Compound & Symmetry & Method & Maximum polar-mode LO frequency ω$_{LO}$ [1/cm] \\
\hline
Na$_3$O$_2$Tl & Pnma & DFT-r2SCAN & 482 \\
Na5Pr4Si4O16F & I-4 & DFT-r2SCAN & 1028 \\